First-principles data

At the DFT (PBEsol) level, ordered PtSe0.25S0.75 in I-42m shows a shear modulus (VRH average) of 30.36 GPa, a modulus of elasticity (Hill average) of 84.96 GPa, a highest Γ-point phonon frequency of the simulation cell of 445.2 cm⁻¹, a PtS–PtSe mixing energy (P42/mmc endmembers as reference) of 16.24 meV/atom and a νH of 0.399. At the PBE0 level, BaCuF4 in P4/mbm shows a shear modulus (VRH average) of 23.15 GPa, a modulus of elasticity (Hill average) of 61.25 GPa, a maximum local spin moment of 0.821 μ_B, a νH of 0.323, a speed of sound (longitudinal, polycrystalline) of 4.369 km s⁻¹ and a polycrystalline shear wave velocity of 2.233 km s⁻¹. At the MACE-MPA-0 (machine-learned potential) level, Y6InBiO2 in Fm-3m shows a shear modulus (VRH average) of 32.33 GPa, a modulus of elasticity (Hill average) of 81.77 GPa, a highest Γ-point phonon frequency of the simulation cell of 292.8 cm⁻¹, an Y3InO–Y3BiO mixing energy (Pm-3m endmembers as reference) of -5.248 meV/atom, a νH of 0.265 and a speed of sound (longitudinal, polycrystalline) of 3.896 km s⁻¹. When PbNb2O6 (phase not stated) is measured, the Young's modulus is 35 GPa (ceramic, 298 K). When PbNb2O6 (Amm2) is measured, the longitudinal speed of sound is 2.75 km/s (ceramic, thickness direction of transducer element). According to MACE-MPA-0 (machine-learned potential), PbNb2O6 (lead niobate) in C2/m has a shear modulus (VRH average) of 37.51 GPa, a modulus of elasticity (Hill average) of 98.94 GPa, a νH of 0.319, a speed of sound (longitudinal, polycrystalline) of 4.933 km s⁻¹, a polycrystalline shear wave velocity of 2.544 km s⁻¹ and a Debye characteristic temperature from elastic data of 339.6 K.